Simulation summary

| Crystal | Space group | Theory | Volume per atom [Å3/atom] |
|---|---|---|---|
| Re₂Mo₃C | #213 | DFT-r2SCAN | 13.7 |
| Cu₅Li₉Si₅ | #160 | DFT-r2SCAN | 12.2 |